{"compound": "Rb2K2CdP2 (11-20)", "space_group": "No. 166", "system": "11.6 Å thick film", "method": "r2SCAN", "surface energy σ [J/m^2]": 0.27}
{"compound": "Ca5Ga2Al", "space_group": "Fmmm", "system": "In substituting for Ga, 1 in 8", "method": "SCAN+rVV10", "remark": "doubtful: it includes the strain energy of another functional's geometry", "substitutional energy [eV]": -0.04}
{"compound": "Cd6S5Te", "space_group": "No. 5", "method": "Stillinger-Weber (force field)", "GH [GPa]": 36.29, "VRH-averaged elastic modulus E [GPa]": 89.96, "νH": 0.239, "isotropic aggregate VP [km/s]": 4.566, "polycrystalline shear wave velocity [km/s]": 2.673, "θD from elastic constants [K]": 297.0}
{"compound": "Nb4GaC2P", "space_group": "P-6m2", "system": "(11-20) surface, 6.4 Å film", "method": "optB88-vdW", "E_vac − EF [eV]": 3.71}
{"compound": "Pt3Cu4Al (11-20)", "space_group": "No. 160", "system": "4.1 Å thick film", "method": "r2SCAN", "E_vac − EF [eV]": 4.80}
{"compound": "Pd3Se4 (001)", "space_group": "No. 12", "system": "11.1 Å thick film", "method": "HSE06", "density of states N(E) averaged over approximately EF ± 0.2 eV [states/eV per atom]": 0.409}
{"compound": "PdCu2Sn4 (10-11)", "space_group": "No. 166", "system": "11.0 Å thick film", "method": "PBEsol", "E_vac − EF [eV]": 4.30}
{"compound": "Ir3Rh", "system": "(111) slab, approx. thickness 9 Å, Co instead of the outermost Rh", "method": "PBEsol", "average nearest-neighbor distance ⟨dNN⟩ [Å]": 2.615, "thickness between the outermost atoms [Å]": 6.489, "nearest-neighbour distance from a substitution site to the rest of the slab [Å]": 2.581}
{"compound": "SiSe", "space_group": "No. 36", "system": "2D form, 1-layer", "method": "HSE06+D3", "remark": "doubtful", "conduction-band effective mass [m_e]": 0.21}
{"compound": "Ca3Zn", "space_group": "No. 63", "system": "neutral Ca-site vacancy (6-fold site), 24-atom supercell", "method": "r2SCAN+D3(BJ)", "density of states N(E) averaged over approximately EF ± 0.4 eV [states/eV per atom]": 0.973}
{"compound": "Mn3Fe3Ge2", "space_group": "No. 187", "method": "r2SCAN+rVV10", "density of states N(E) averaged over approximately EF ± 0.4 eV [states/eV per atom]": 0.727, "spin polarisation in the vicinity of the Fermi level [%]": -33.52, "highest spin magnetic moment among all atomic sites [μ_B]": 3.378}
{"compound": "Sr3PtGa3Ge2 (10-10)", "space_group": "No. 189", "system": "6.2 Å thick film", "method": "r2SCAN", "calculated band gap Eg [eV]": 0.00}